crystal & symmetry & system & functional & remark & result \\
\hline
Ge(111) surface with each topmost Ge atom bonded to one H atom & - & etch step (*Ge)SiHF2 → *GeF + SiHF(g) (SiHF leaving), 1.25 nm² cell & HSE06-D3(BJ)//r²SCAN+rVV10 & its k-points omit Γ, so the gap may be too wide; the saddle covers only part of the step; the saddle may be that of another motion & computed gap of the thin slab with its surface states (at the transition state) 1.67 eV \\
amorphous Si3N4 slab bearing 4.3 NH2 and 4.3 NH per square nanometer of surface & - & etch step (*N)2(*NH)SiF + HF(g) + HF(g) → (*N)2SiF2 + *NH2 + HF(g) (HF breaking the Si-N back bond (to *NH), with a second HF as the proton's relay), at the Si that starts bonded to F at 1.61, N at 1.70, N at 1.78 and N at 1.82 Å, whose 1.70 Å bond breaks, 1.16 nm² cell & RPBE//r²SCAN+rVV10 & not checked against measurements; a proton is already shared or passed in the adsorbed state; one patch of a glass that a learned potential made; one site of one small amorphous model; the surface is metastable, as it has a lower form & co-adsorption energy of both molecules before reaction (negative if bound) -1.06 eV \\
non-crystalline In-Zn oxide of metal composition In:Zn = 1:1 & - & O atom (bonded to 3 In and 1 Zn; 3.04 Å from the defect) at interstitial H (charge +1; as a hydroxyl; nearest metals In at 2.6 Å, In at 2.7 Å, In at 2.7 Å, In at 2.8 Å and In at 2.9 Å) & r²SCAN & such values missed their lab check; a learned potential made the glass & quadrupole coupling C_Q of ¹⁷O 4.30 MHz; field-gradient asymmetry η 0.76 \\
HCHO* dissociation to CH2* + O* on CH3/Ru(0001) with 5.9 CH3 species/nm² & - & 1.02 nm² cell & r²SCAN+rVV10//rev-vdW-DF2 & not checked against measurements & reaction energy (each species adsorbed separately) -1.02 eV \\
NiSi & Pnma & randomly placed S atoms on Si sites, 12.0 per 100 lattice sites, or 24% of the Si sites, atoms at rest, averaged over directions & PBEsol + Kubo-Greenwood & - & residual resistivity 98.3 μΩ cm; residual resistivity per defect concentration 8.2 μΩ cm per % of sites \\
Hf2Si2O5N2 (amorphous) & - & one Ar atom, at one cell's bottleneck, in a ring of 2 Hf, 4 Si, 2 N and 4 O atoms, centred 1.83 Å from the nearest atom of the undisturbed glass, closest contact Ar to O 2.43 Å & rev-vdW-DF2 on r²SCAN+rVV10 geometries & not checked against measurements; a learned potential made the glass & barrier to permeation (highest point of the easiest path through the glass, relative to the free gas) 3.15 eV; barrier to diffusion (highest point of the easiest path through the glass, relative to the lowest site) 2.97 eV \\
bare GaN (10-10) substrate & - & C atom (in C2H5Al; bonded to 3 H and C) of reacted AlEt3 (split into C2H5Al (on Ga and N) and 2 × C2H5 (on Ga)), coverage 1.01 per nm² & HSE06 ΔSCF on r²SCAN+rVV10 geometries & not checked against measurements; other products may be lower & core-level C 1s binding-energy shift (relative to C bonded to 3 H and C in gaseous AlEt3) -0.20 eV \\
pristine (-111) facet of m-ZrO2 & - & C atom (in C4H9S; bonded to 2 H and 2 C; 2.7 Å above the adsorbate-free surface's top heavy atom) of reacted BuSH (split into C4H9S (on Zr) and H (on O)), coverage 0.75 per nm² & HSE06 ΔSCF on r²SCAN+rVV10 geometries & not checked against measurements; other products may be lower & core-level C 1s binding-energy shift (relative to C bonded to 2 H and 2 C in gaseous BuSH, 1.52 and 1.53 Å from its heavy neighbours) -0.98 eV \\
gas-phase reaction Mo(CO)5 + SiH(OSiH3)3 → MoH(Si(OSiH3)3)(CO)5 & - & second reactant: a molecular model of a hydride; surface modeled: silica & transition-state theory with Eckart tunneling on ωB97M-V//ωB97X-D3(BJ) & not checked against measurements; in ωB97M-V at 300 °C it's limited by collisions, so only an upper bound; a lower saddle may exist; part of the path wasn't followed, so the barrier may be higher; overstated, as the saddle lies below the reactants & log10 of the rate constant in cm³ molecule⁻¹ s⁻¹ (100 °C, high-pressure limit) -9.7; log10 of the rate constant in cm³ molecule⁻¹ s⁻¹ (200 °C, high-pressure limit) -9.6; log10 of the rate constant in cm³ molecule⁻¹ s⁻¹ (300 °C, high-pressure limit) -9.6; log10 of the rate constant in cm³ molecule⁻¹ s⁻¹ (400 °C, high-pressure limit) -9.8 \\
cubic Y2O3 & Ia-3 & N on O's site next to N on O's site, charge +1, spin 1/2, about C2 symmetry, nucleus: O with 4 Y at 2.24 to 2.33 Å, 2.97 Å from the atom with the most spin, mean of 2 alike & HSE06 & - & isotropic ¹⁷O hyperfine coupling a 0.57 MHz; axial ¹⁷O hyperfine coupling b (A∥ = a + 2b) -0.12 MHz; quadrupole coupling eQVzz/h of ¹⁷O -1.11 MHz; field-gradient asymmetry η 0.41; net spin on the atom (in its Voronoi cell) -0.001 electrons; net p spin on the atom (in its PAW sphere) -0.001 electrons \\
N/Ti5Si3(0001) adlayer system with atomic N on the mixed Si/Ti termination & - & 1.44 nm² cell & rev-vdW-DF2 & the surface itself rearranges; the program warned about an electronic state & work function (6.3 per nm²) 5.12 eV; mean Bader charge per adsorbate (6.3 per nm²) -1.69 e; work function (9.0 per nm²) 5.35 eV; mean Bader charge per adsorbate (9.0 per nm²) -1.75 e; work function (12.5 per nm²) 5.16 eV; mean Bader charge per adsorbate (12.5 per nm²) -1.81 e \\
gas-phase oxidative addition Rh(EtCp) + CH4 → RhH(EtCp)(CH3) & - & - & PBE0-D3(BJ)//ωB97X-D3(BJ) & the same calculation in ωB97M-V missed its lab check on activation energies & transition-state enthalpy at 298 K (relative to the separated reactants, singlet path, step 2 of 2) -3.9 kJ/mol \\
isolated Ga atom on a suspended pristine 1H-WSe2 monolayer & - & - & RPBE on r²SCAN+rVV10 geometries & the same calculation in r2SCAN+rVV10 missed its lab check & binding energy (at its deepest site, against the free atom, positive if bound) 0.47 eV \\
monoclinic HfO2 & P21/c & F on O's site next to Y on Hf's site, charge -1, spin 1/2, on the O site with 3 Hf at a mean 2.08 Å, about C1 symmetry, nucleus: O with 4 Hf at 2.12 to 2.29 Å, 2.12 Å from the atom with the most spin & HSE06 & - & principal ¹⁷O hyperfine value (smallest in size) 2.18 MHz; principal ¹⁷O hyperfine value (middle in size) 3.49 MHz; principal ¹⁷O hyperfine value (largest in size) -18.6 MHz; core-polarization part of the isotropic ¹⁷O hyperfine coupling 4.18 MHz \\
atomic H adsorbed on Ru/Si-terminated CsCl-type RuSi(110) precovered with 3.1 PF3 per nm² & - & 0.97 nm² cell & rev-vdW-DF2 & - & net Bader charge on the adsorbate -0.17 e; work function change on adsorption 0.07 eV; highest harmonic wavenumber of the adsorbate 1861 cm-1 \\
α-quartz silica & P3221 & defect pair of Ga at the Si position and Sn at the Si position, charge 0, spin 1/2, about C1 symmetry, nucleus: Si with 4 O at 1.60 to 1.62 Å, 3.79 Å from the atom with the most spin & PBEsol on HSE06 geometries & the isotropic part lacks core polarization & isotropic ²⁹Si hyperfine coupling a 8.34 MHz; axial ²⁹Si hyperfine coupling b (A∥ = a + 2b) -0.47 MHz \\
TeO2 (amorphous) & - & reaction Te-O + HF → Te-F + H-O of one molecule with one Te-O bond, at one 1.84 Å bond picked for a low transition state and for a low product, with the attacked Te bonded to 3 O, and the leaving O to 1 Te & PBE0-D3(BJ) on r²SCAN+rVV10 geometries & a learned potential made the glass & computed gap of the cell at Γ (before the molecule comes) 4.68 eV \\
BaTiO3 in the perovskite structure with 3 Nd and 3 Al substituting for Ba and Ti, respectively, per 8 f.u. & - & one quasi-random cell, stress-free, space group P1, pseudocubic axes a ≤ b ≤ c & PBEsol & not checked against measurements & lattice constant a 3.886 Å; lattice constant b 3.895 Å; lattice constant c 3.905 Å; volume per formula unit 59.11 Å³; mean bond angle at the anions that join octahedra 172.2 degrees; largest deviation of a cell angle from 90° 0.1 degrees \\
hexagonal lanthanum oxide & P-3m1 & Fe at the La position, charge +3, spin 2, about C1 symmetry, nucleus: O with 5 La at 2.61 to 2.81 Å and 4 O at 2.87 to 2.95 Å, 3.43 Å from the atom with the most spin & r²SCAN on HSE06 geometries & this charge is never the stable one; a lower, rearranged state exists & quadrupole coupling eQVzz/h of ¹⁷O -14.7 MHz; net spin on the atom (in its Voronoi cell) 0.841 electrons \\
SiO2 over Si3N4 & - & N atom (bonded to 2 Si at 1.62 to 1.65 Å with an angle of 132°; 3.8 Å from the defect's centre; 2.6 Å into the amorphous Si3N4 from the interface) at a Si dangling bond (backed by two N and one O) with As in place of the Si (charge -2; at the interface) in a stack & PBEsol ΔSCF on HSE06 geometries & atoms' shifts narrowly missed their lab check; one small model of the interface & core-level N 1s binding-energy shift (relative to the same atom without the defect) -2.84 eV; initial-state part of the N 1s shift (relative to the same atom without the defect) -2.71 eV; final-state (screening) part of the N 1s shift (relative to the same atom without the defect) -0.13 eV \\
extra Co atom in amorphous SiOₓ with x = 1.5 & - & charge +1, mean over cells & DD-PBE0 on r²SCAN geometries & not checked against measurements; the glass is a bond-switching model; an electronic state is unsure & barrier to migrate 10 Å from its lowest site 1.37 eV \\
hydroxylated wurtzite ZnO(10-10), with 3.0 terminal OH, 3.0 bridging OH and 3.0 H2O per nm² & - & reaction O-H* + Ta(NMe2)5 → O-Ta(NMe2)4* + HNMe2 (first ligand exchange), 1.34 nm² cell & rev-vdW-DF2//r²SCAN+rVV10 & r2SCAN+rVV10 missed its lab check on barriers; a barrierless path may exist; crowded by its periodic images & activation barrier (from the adsorbed state) 0.05 eV; transition-state energy (relative to the separated reactants) -0.63 eV; reverse barrier (from the adsorbed products) 0.32 eV \\
the aqueous cleavage of the Si-N bond of SiF3-NHSiF3 (a cluster model of silicon nitride) by acid hydrolysis with H3O⁺ & - & 3 further explicit waters, etchant at 1 mol/L, associative path & r²SCAN-D4/SMD//B3LYP-D4 & this method missed its lab check; probably too high, as the hydronium must stay beside the bond & Gibbs energy of the fourth transition state relative to the separated reactants (Si-N breaks, 25 °C) 22.9 kJ/mol; Gibbs energy of the product complex relative to the separated reactants (25 °C) 1.5 kJ/mol \\
P diffusion along the Σ5 (210)[001] symmetric tilt grain boundary in fcc Ir & - & - & RPBE & the same calculation in r2SCAN missed its lab check & migration barrier of the pair of substitutional P and a vacancy on Ir sites (along [001]) 1.48 eV; migration barrier of the pair of substitutional P and a vacancy on Ir sites (along [1-20]) 1.63 eV; migration barrier of the P interstitial or interstitialcy (along [001]) 1.44 eV; migration barrier of the P interstitial or interstitialcy (along [1-20]) 1.72 eV \\